Simulation summary

Calculations on a surface O atom (bonded to Si, and to Si of the adsorbate; 0.1 Å above the adsorbate-free surface's top heavy atom) beside the adsorbed product of the step O-SiMe2(NMe2)* + N2O → O-SiMe(NMe2)(OMe)* + N2 (earlier: SiMe2(NMe2)2 binds at O-H and loses NMe2 as HNMe2) on α-cristobalite SiO2(101) with 4.9 single silanols per nm² (coverage 0.61 per nm²) with HSE06 ΔSCF on r2SCAN+rVV10 geometries (remark: its lab check passed, but had no case like this; the product may have lower forms) yield a core-level O 1s binding energy (from the vacuum level of the adsorbate-free surface, calibrated to one measured line) of 537.91 eV and a core-level O 1s binding-energy shift (relative to the substrate's own line) of -0.04 eV.
With LAK with a full core hole on r2SCAN geometries, we obtain for an O atom (neighbours Ga at 2.00 Å (which has 5 O), Zn at 2.03 Å (5 O), Zn at 2.08 Å (4 O), In at 2.10 Å (4 O); 2.91 Å from the defect) at an O vacancy (charge +2; the missing O was bonded to 1 In, 1 Ga and 1 Zn; nearest metals In at 2.6 Å, Zn at 2.9 Å and Zn at 3.4 Å) in amorphous InGaZnO4 of low density (5.24 g/cm³) (1 eV broadening, energy scale calibrated to ZnO's measured peak) (remark: such values missed their lab check; a learned potential made the glass; includes a lasting rearrangement of the glass) an onset of the O K-edge absorption (where the cross-section reaches 0.25 Mb) of 530.65 eV, a centroid of the O K-edge absorption (over 528 to 548 eV) of 538.32 eV, a peak energy of the O K-edge absorption (1st of 2 peaks) of 531.0 eV and a peak energy of the O K-edge absorption (2nd of 2 peaks) of 535.4 eV.
With a mean-field microkinetic model on rev-vdW-DF2 (worse than guessing on published processes), we obtain for thermal ALD of RuAl on Al-terminated RuAl(100) from Ru3(CO)12, then AlCl3, then H2 (doses: 10 Pa for 2 s then 100 Pa for 10 s then 100 Pa for 10 s, with 5 s purges) (remark: this model missed its lab check; growth from the precursor alone may be false; the model has no sink for the precursor's carbon, so any that stays limits growth; self-limited growth, off the film's composition, with solid C favoured; not yet steady) a net Al growth per cycle (400 °C) of 0.11 atoms/nm² and a net Ru growth per cycle (400 °C) of 0.29 atoms/nm².
Calculations on the reaction MoH2Cp2* + H* → MoHCp2* + H2* on Mo(110) with optB88-vdW//rev-vdW-DF2 (remark: this method puts whole depositions too far uphill) yield a reaction energy (each species adsorbed separately) of -0.78 eV.
Calculations on the reaction N-H* + Hf(NO3)4 → N-Hf(NO3)3* + HNO3 at a full inhibitor layer of acetylacetone (enol) (bound by Hacac + NH2* → C5H7O2* + NH3; 3.4 per nm²), less one molecule per cell, on amorphous Si3N4 with 4.3 NH2 and 4.3 NH per 100 Å² of surface (1.16 nm² surface unit cell) with HSE06-D3(BJ)//r2SCAN+rVV10 (remark: not checked against measurements; from a constrained structure, not a true saddle; its edge-sharing tetrahedra may be unusually reactive; one patch of a glass that a learned potential made; the slab has a lower form; the true top may be higher) yield a transition-state energy (relative to the separated reactants) of 1.56 eV, an activation barrier (from the adsorbed state) of 3.01 eV and a shift of the transition-state energy by the inhibitor (inhibited less uninhibited surface, each at its best site) of 2.35 eV.
With r2SCAN ΔSCF on HSE06 geometries, we obtain for an added Br atom (bonded to 1 Si at 2.24 Å; 0.4 Å into the amorphous SiO2 from the Si/SiO2 interface at the channel's upper face) at a Si dangling bond (backed by two Si and one O) with added Br (charge 0; 0.2 Å into the Si from the Si/SiO2 interface at the channel's upper face) in a stack of Si(001)/SiO2/HfO2 stack (remark: atoms' shifts narrowly missed their lab check; one small model of the interface) a core-level Br 3d5/2 binding energy (from the valence band maximum of Si, calibrated to one measured line) of 68.88 eV.
Calculations on the etch step (*Si)GeCl3 + HCl(g) → *SiH + GeCl4(g) (HCl breaking the last Ge-Si back bond) on Si(111):H (1 H per top Si) (1.15 nm² supercell) with r2SCAN+rVV10 (remark: its k-points omit Γ, so the gap may be too wide) yield a lowest unoccupied level of the slab (after the step, with any gaseous product gone, relative to vacuum) of -3.62 eV.
With r2SCAN+rVV10, we obtain for the ligand transfer O* + TiF4 → O-TiF3* + F*, which hands F to a top Hf atom (originally bonded to 5 O) on bare amorphous HfO2 (1.19 nm² cell) (remark: one patch of a glass that a learned potential made) a zero-point correction to the transition-state energy (relative to the separated reactants) of 0.04 eV and a zero-point correction to the reaction energy (from the separated reactants to the product) of 0.05 eV.
With r2SCAN+rVV10, we obtain for the reaction Hf(NMe2)4 → C8H23HfN4* + H* (by C-H scission; Hf(NMe2)4 = tetrakis(dimethylamido)hafnium) at a full inhibitor layer of trichloro(propyl)silane (bound by Si(nPr)Cl3 → SiC3H7Cl* + 2 Cl*; 1.3 per nm²) on pristine Ru(0001) (1.57 nm² surface unit cell) a Bader charge of the reacting Ru atom at the transition state of 0.10 e, a Bader charge of the reacting C atom at the transition state of 0.20 e and a Bader charge of the reacting H atom at the transition state of -0.04 e.
Calculations on a free-standing θ-Al2O3(010) slab (C2/m) with 9 cation layers (Miller indices referred to a 11.8 × 2.9 × 5.6 Å cell, clean surface) with r2SCAN+rVV10 (remark: not checked against measurements) yield a surface energy (mean of both faces) of 2.26 J/m2, an energy relative to the bulk α (corundum, R-3c) phase of 578.0 meV per cation, an energy of the crystal that it was cut from relative to the bulk α (corundum, R-3c) phase of 76.9 meV per cation and a magnitude of the difference between its faces' vacuum levels of 0.00 eV.